Simulation summary

BiLaLi2Te4 (P2/m) | AM05 | effective mass of electrons 0.26 m_e
IrMo7 (Pm-3) | PET-MAD-S 1.6 (machine-learned potential) | volume per atom 16 Å³ per atom
CuGeTa (P4/nmm) | r2SCAN+SOC | volume per atom 15 Å³ per atom
CSn7 (Pm) | OFR2 | DOS within ~0.2 eV of E_F 0.214 states/eV per atom